antimony oxysulfide, sheet, +4.8% in-plane uniaxial strain perpendicular to the shortest lattice vector by DFT (PBEsol) => electron affinity χ 3.42 eV
CdMgCl4, sheet by PW91 => electron affinity χ 3.85 eV
SnSSe, sheet by DFT (PBEsol) (remark: doubtful) => electron affinity χ 5.39 eV
As2S3, sheet, +1% uniaxial strain in its plane, at right angles to a shortest lattice vector by DFT (PBEsol) => electron affinity χ 3.89 eV
HfSSe, sheet, isotropic in-plane strain of -1% by r2SCAN meta-GGA => electron affinity χ 5.03 eV
platinum(IV) selenide, sheet, lattice parameters set to PtS2 values by SCAN => electron affinity χ 4.18 eV
MoSSe, sheet, +2% biaxial strain in its plane by DFT (PBEsol) (remark: doubtful) => electron affinity χ 3.92 eV
Sn2GeSe6, sheet, isotropic in-plane strain of +6% by DFT-LDA => electron affinity χ 5.88 eV
BiSbSeTe2, sheet, isotropic in-plane strain of -1.5% by r2SCAN+D3(BJ) (remark: doubtful) => electron affinity χ 4.15 eV
SbTaC2, sheet by rev-vdW-DF2 (remark: doubtful) => electron affinity χ 5.11 eV
Sb2Te2Se, sheet by HSE06@PBE => electron affinity χ 3.86 eV
Mg2SiSe6S, sheet by revPBE (remark: doubtful) => electron affinity χ 4.51 eV